DFT results

DFT (PBEsol) gives CrB-type NbB (Cmcm) (-1% uniaxial strain parallel to [100]) a DOS near EF (about ±0.2 eV) of 0.238 states/eV per atom, a Fermi velocity averaged over the Fermi surface of 6.049 10⁵ m/s, an elastic strain energy of 1.524 meV per atom and a longitudinal stress in uniaxial tension (+) or compression (−) of -4.417 GPa.
r2SCAN+rVV10 gives Al2B3N3P2 (R3m) a DOS near EF (about ±0.2 eV) of 0.120 states/eV per atom.